First-principles data

crystal, symmetry, system, method, remark, result
NiN₂S₂, "C2/m, #12", "neutral V_N center, 35-atom supercell", r2SCAN+rVV10, "doubtful: the moment doesn't fit the electron count, so bands are partly filled on this k-mesh", net spin moment of the cell 0.556 μB; largest spin moment on one atom 0.118 μB
hexagonal Rb₂GeF₆, "P6₃mc, #186", "neutral V_F center (5-fold site), 36-atom supercell", r2SCAN+D3(BJ)-ATM, -, net spin moment of the cell 1 μB; largest spin moment on one atom 0.166 μB
HfLi₂Br₆, "P-31m, #162", "neutral Fᵢ center, 27-atom supercell", optB88-vdW, -, net spin moment of the cell 1 μB; largest spin moment on one atom 0.479 μB
zinc-blende CdTe, F-43m, "Fe substituting for Cd, 1 in 16", PBEsol+SOC, -, "net spin moment of the cell 3.986 μB; largest spin moment on one atom 3.185 μB; largest orbital moment on one atom, in size 0.131 μB"